Computed values

Q: What does r2SCAN meta-GGA give for a neutral N vacancy in Zr3Zn3N in Fd-3m (N-rich)?
A: The defect formation energy is 4.42 eV.

Q: What does r2SCAN meta-GGA give for RuMo2Ti2(001) surface in I4/mmm (Ti termination above Ru and, on the other side, Mo termination above Mo)?
A: The mean surface energy γ is 2.93 J m⁻² and the azimuthally averaged mean surface stress (tensile > 0) is 1.8 N/m.